First-principles data

Be/Ge co-doped zinc-blende GaN (25% Be and 25% Ge, as fractions of cation sites), stress-free, one quasi-random Ga24Be12Ge12N48 cell | HSE06 on r2SCAN+rVV10 geometries (remark: not checked against measurements) | relative energy with respect to the wurtzite phase -0.6 meV per formula unit
rock salt Al0.75Sc0.25N with C on 4.17% of the anion sites and O on 4.17% of the anion sites, stress-free, one quasi-random Al36Sc12C2N44O2 cell | DFT (PBEsol) (remark: the same calculation in r2SCAN+rVV10 missed its lab check) | relative energy with respect to the wurtzite phase 91.2 meV per formula unit
rock salt ZnO with Li on 8.33% of the cation sites and B on 8.33% of the cation sites, stress-free, one quasi-random Zn40Li4B4O48 cell | DFT-LDA (remark: the same calculation in r2SCAN+rVV10 missed its lab check) | relative energy with respect to the wurtzite phase 187.2 meV per formula unit
layered hexagonal (held flat) BeO with Zn on 8.33% of the cation sites, stress-free, one quasi-random Be44Zn4O48 cell | HSE06 on r2SCAN+rVV10 geometries (remark: not checked against measurements) | relative energy with respect to the wurtzite phase 244.8 meV per formula unit
zinc blende AlN with Li on 8.33% of the cation sites and Hf on 16.7% of the cation sites, stress-free, one quasi-random Al36Hf8Li4N48 cell | DFT-LDA (remark: not checked against measurements) | relative energy with respect to the wurtzite phase 120.9 meV per formula unit
(Mg, Si) co-doped layered hexagonal Al0.75Sc0.25N with 2.08% Mg and 2.08% Si on the cation sites, layers held flat, stress-free, one quasi-random Al34Sc12SiMgN48 cell | DFT (PBEsol) (remark: not checked against measurements) | relative energy with respect to the wurtzite phase 76.5 meV per formula unit
cubic rocksalt (B1) Zn0.67Mg0.33O doped with gallium on 8.33% of the cation sites, charge-balanced by vacancies on 4.17% of the cation sites, stress-free, one quasi-random Zn26Mg16Ga4O48 cell | DFT (PBEsol) (remark: the same calculation in r2SCAN+rVV10 missed its lab check) | relative energy with respect to the wurtzite phase 18.4 meV per formula unit
Zn/Zr co-doped rocksalt Al0.75Sc0.25N with 8.33% Zn and 8.33% Zr on the cation sites, stress-free, one quasi-random Al28Sc12Zr4Zn4N48 cell | DFT-LDA (remark: the same calculation in r2SCAN+rVV10 missed its lab check) | relative energy with respect to the wurtzite phase 19.3 meV per formula unit
Li/Si co-doped zinc-blende GaN (2.08% Li and 4.17% Si, as fractions of cation sites), stress-free, one quasi-random Ga45Si2LiN48 cell | HSE06 on r2SCAN+rVV10 geometries (remark: not checked against measurements) | relative energy with respect to the wurtzite phase 27.4 meV per formula unit
cubic rocksalt (B1) AlN with 4.17% iron substitution on the cation sublattice, stress-free, one quasi-random Al46Fe2N48 cell | DFT (PBEsol) (remark: the same calculation in r2SCAN+rVV10 missed its lab check; a structure wasn't relaxed in its final electronic state) | relative energy with respect to the wurtzite phase 195.3 meV per formula unit
layered hexagonal (held flat) ZnO with Ce on 2.08% of the cation sites and compensating vacancies on 2.08% of the cation sites, stress-free, one quasi-random Zn46CeO48 cell | r2SCAN+rVV10 (remark: not checked against measurements) | relative energy with respect to the wurtzite phase 110.1 meV per formula unit
Mg/Zr co-doped rocksalt AlN with 12.5% Mg and 12.5% Zr on the cation sites, stress-free, one quasi-random Al36Mg6Zr6N48 cell | r2SCAN+rVV10 (remark: this method missed its lab check) | relative energy with respect to the wurtzite phase 153.9 meV per formula unit
Ca/Si co-doped zinc-blende Al0.75Sc0.25N (2.08% Ca and 2.08% Si, as fractions of cation sites), stress-free, one quasi-random Al34Sc12SiCaN48 cell | HSE06 on r2SCAN+rVV10 geometries (remark: not checked against measurements) | relative energy with respect to the wurtzite phase 112.5 meV per formula unit
layered hexagonal (held flat) AlN with Ga on 8.33% of the cation sites and La on 8.33% of the cation sites, stress-free, one quasi-random Al40Ga4La4N48 cell | HSE06 on r2SCAN+rVV10 geometries (remark: not checked against measurements) | relative energy with respect to the wurtzite phase 296.5 meV per formula unit
(Ca, Ge) co-doped layered hexagonal GaN with 4.17% Ca and 4.17% Ge on the cation sites, layers held flat, stress-free, one quasi-random Ga44Ca2Ge2N48 cell | r2SCAN meta-GGA (remark: not checked against measurements) | relative energy with respect to the wurtzite phase 470.3 meV per formula unit
Ca/Sn co-doped zinc-blende AlN (12.5% Ca and 12.5% Sn, as fractions of cation sites), stress-free, one quasi-random Al36Ca6Sn6N48 cell | r2SCAN+rVV10 (remark: not checked against measurements) | relative energy with respect to the wurtzite phase 39.3 meV per formula unit
cubic rocksalt (B1) Zn0.67Mg0.33O doped with scandium on 12.5% of the cation sites, charge-balanced by vacancies on 6.25% of the cation sites, stress-free, one quasi-random Zn23Mg16Sc6O48 cell | DFT-LDA (remark: the same calculation in r2SCAN+rVV10 missed its lab check) | relative energy with respect to the wurtzite phase -122.4 meV per formula unit
layered hexagonal (held flat) GaN with Zn on 25% of the cation sites and Mo on 8.33% of the cation sites, stress-free, one quasi-random Ga32Zn12Mo4N48 cell | r2SCAN meta-GGA (remark: not checked against measurements; an electronic state is unsure; a structure has almost no gap, so the k-mesh may be too coarse; a structure wasn't relaxed in its final electronic state) | relative energy with respect to the wurtzite phase 335.0 meV per formula unit
Sr/Si co-doped rocksalt AlN with 8.33% Sr and 8.33% Si on the cation sites, stress-free, one quasi-random Al40Sr4Si4N48 cell | DFT (PBEsol) (remark: the same calculation in r2SCAN+rVV10 missed its lab check) | relative energy with respect to the wurtzite phase 352.5 meV per formula unit
layered hexagonal (held flat) AlN with B on 8.33% of the cation sites and Gd on 8.33% of the cation sites, stress-free, one quasi-random Al40B4Gd4N48 cell | r2SCAN+rVV10 (remark: not checked against measurements) | relative energy with respect to the wurtzite phase 284.8 meV per formula unit
(Na, Y) co-doped layered hexagonal ZnO with 4.17% Na and 4.17% Y on the cation sites, layers held flat, stress-free, one quasi-random Zn44Na2Y2O48 cell | r2SCAN meta-GGA (remark: not checked against measurements) | relative energy with respect to the wurtzite phase 95.2 meV per formula unit
(Li, Ti) co-doped layered hexagonal AlN with 2.08% Li and 4.17% Ti on the cation sites, layers held flat, stress-free, one quasi-random Al45Ti2LiN48 cell | HSE06 on r2SCAN+rVV10 geometries (remark: not checked against measurements) | relative energy with respect to the wurtzite phase 167.4 meV per formula unit
(Li, P) co-doped layered hexagonal AlN with 12.5% Li and 12.5% P on the cation sites, layers held flat, stress-free, one quasi-random Al36Li6P6N48 cell | r2SCAN+rVV10 (remark: not checked against measurements) | relative energy with respect to the wurtzite phase 166.3 meV per formula unit
Be/Sn co-doped zinc-blende GaN (8.33% Be and 8.33% Sn, as fractions of cation sites), stress-free, one quasi-random Ga40Be4Sn4N48 cell | DFT-LDA (remark: not checked against measurements) | relative energy with respect to the wurtzite phase -7.1 meV per formula unit